crystal & symmetry & functional & result \\
\hline
Fe$_{4}$HfSc & F-43m, cubic & r²SCAN & mean Bader charge (Sc) 1.44 e; mean Bader charge (Hf) 1.23 e; mean Bader charge (Fe) -0.67 e \\
PtRu$_{4}$V$_{5}$ & P4/mmm, tetragonal & r²SCAN & mean Bader charge (V) 1.12 e; mean Bader charge (Ru) -1.10 e; mean Bader charge (Pt) -1.18 e \\
RhRu$_{5}$Y$_{6}$ & Immm, orthorhombic & r²SCAN & mean Bader charge (Y) 1.52 e; mean Bader charge (Ru) -1.52 e; mean Bader charge (Rh) -1.53 e \\
WScBiO$_{6}$ & P-31c, trigonal & r²SCAN & mean Bader charge (Bi) 2.12 e; mean Bader charge (Sc) 2.10 e; mean Bader charge (W) 3.13 e; mean Bader charge (O) -1.23 e \\
Ba$_{4}$GeSb & C2/c, monoclinic & r²SCAN & mean Bader charge (Ba) 0.98 e; mean Bader charge (Ge) -1.94 e; mean Bader charge (Sb) -2.00 e \\
Ni$_{3}$La$_{2}$ & Immm, orthorhombic & r²SCAN & mean Bader charge (La) 1.14 e; mean Bader charge (Ni) -0.76 e \\
K3SrAm2O6 & C2/m & r²SCAN & mean Bader charge (K) 0.81 e; mean Bader charge (Sr) 1.55 e; mean Bader charge (Am) 2.10 e; mean Bader charge (O) -1.36 e \\
Ga$_{2}$Pd$_{9}$Sr & I4$_{1}$/amd, tetragonal & r²SCAN & mean Bader charge (Sr) 1.45 e; mean Bader charge (Pd) -0.31 e; mean Bader charge (Ga) 0.67 e \\